a Ge vacancy near the interface of SiO2 on Si0.5Ge0.5(001) strained to Si, 3.7 Å into the Si0.5Ge0.5 from interface 1, at a site bonded to 1 Ge + 3 Si / HSE06 (remark: one site in one model; this method missed its lab check) / isotropic Si-29 hyperfine coupling constant of the atom with the largest spin density, charge state -1: -352.1 MHz
interstitial O near the SiO2/Si0.75Ge0.25(001) interface, with Si0.75Ge0.25 strained to match Si, 1.8 Å into the Si0.75Ge0.25 from interface 1, bonded to 2 Si at charge 0, bonded to 2 Si at charge -2 / HSE06 (remark: one site in one model; its rebonding leaves an atom further out short of a bond; its depth differs with its charge; this method missed its lab check) / isotropic Si-29 hyperfine coupling constant of the atom with the largest spin density, charge state -1: -434.4 MHz
N vacancy with added H near the interface of Si3N4 on the polar faces of GaN, 1.2 Å into the amorphous Si3N4 from interface 1, the Ga face, (0001), of GaN against Si3N4 / HSE06 (remark: one site in one model; this method missed its lab check) / isotropic Si-29 hyperfine coupling constant of the atom with the largest spin density, charge state +1: -397.5 MHz
Si vacancy decorated with 3 H atoms near the interface of Si2N2O on Si(001), 3.5 Å into the Si from interface 1 / HSE06 (remark: one site in one model; this method missed its lab check) / isotropic Si-29 hyperfine coupling constant of the atom with the largest spin density, charge state +2: -244.8 MHz
O vacancy with added H near the interface of SiO2 on the polar faces of 4H-SiC (model 3), 0.8 Å into the amorphous SiO2 from interface 1, the Si face, (0001), of 4H-SiC against SiO2 / HSE06 (remark: one site in one model; the passivant doesn't stay bonded at the defect; this method missed its lab check) / isotropic Si-29 hyperfine coupling constant of the atom with the largest spin density, charge state +2: -247.3 MHz
Si-Si + 2H complex at a regular bond near the Si4O5N2/Si(001) interface, 0.1 Å into the amorphous Si4O5N2 from interface 2 / HSE06 (remark: one site in one model; the passivant doesn't stay bonded at the defect; the defect moves or rebonds away from this site; this method missed its lab check) / isotropic Si-29 hyperfine coupling constant of the atom with the largest spin density, charge state +1: -126.8 MHz
H interstitial near where SiO2 meets the (1-100) face of GaN, 0.1 Å into the amorphous SiO2 from interface 1, bonded to 1 O at charge +1, bonded to 1 Si at charge -1 / HSE06 (remark: one site in one model; the H stays a proton, with its electrons on the stack's own atoms; this method missed its lab check) / isotropic Si-29 hyperfine coupling constant of the atom with the largest spin density, charge state 0: -882.4 MHz
N vacancy near the interface of SiO2 on Si3N4 (model 2), 0.4 Å into the amorphous SiO2 from interface 2, at a site bonded to 3 Si / HSE06 (remark: one site in one model; the defect moves or rebonds away from this site; this method missed its lab check) / isotropic Si-29 hyperfine coupling constant of the atom with the largest spin density, charge state 0: -1155.1 MHz
N_Si + H near the Si3N4/Si(001) interface, 2.1 Å into the Si from interface 1 / HSE06 (remark: one site in one model; its depth differs with its charge; this method missed its lab check) / isotropic Si-29 hyperfine coupling constant of the atom with the largest spin density, charge state -1: -265.5 MHz